Calculated properties

Compound & Symmetry & Case & experimental value & Theory & Remark & Result \\
\hline
monoclinic Al$_2$CoPt & P2$_1$ & +0.75% uniaxial strain along [100] & - & HSE06 & - & magnetic moment 0.29 μB/atom \\
MnNi5Cu6 & Immm & - & - & r²SCAN & doubtful & shear modulus (Hill average) 65.26 GPa; Young's modulus (Hill average) 174.5 GPa; Poisson's ratio (Hill average) 0.337; longitudinal speed of sound in a polycrystal 5.428 km/s; transverse speed of sound in a polycrystal 2.691 km/s; elastic Debye temperature 401.9 K \\
hexagonal silicon dioxide & P6$_3$22 & -0.8% uniaxial strain along [11-20] & unstrained SiO2 (phase not stated): band gap 9.0 eV (300 K) & HSE06 & - & calculated band gap 7.33 eV \\
KLaNbTiO6 & F-43m & - & - & r2SCAN+D3(BJ)-ATM & - & density of states within about 0.2 eV of the Fermi level 0.219 states/eV per atom \\